DFT results

We ran PBE on TaVN2 in P4/mmm (remark: not the ground state) and found that its density is 10.81 g cm⁻³, its mean nearest-neighbour distance is 2.144 angstrom, its cell length a is 3.052 angstrom, its c lattice constant is 4.287 angstrom and its average of the 6 shortest interatomic distances from the Ta site is 2.153 angstrom.
When Co₉YSi₄ in I4/mcm is calculated with PBE, the cell volume per atom is 12.1 Å³/atom.
We ran MACE-MPA-0 (machine-learned potential) on GeSc₂Se₂Te₂ in I4̄m2 (external pressure of 2 GPa) and found that its cell volume per atom is 25.8 Å³/atom.
We ran PBEsol on Ge₂Sb₂SeTe₄ in Cm and found that its formation enthalpy is -0.08 eV per atom.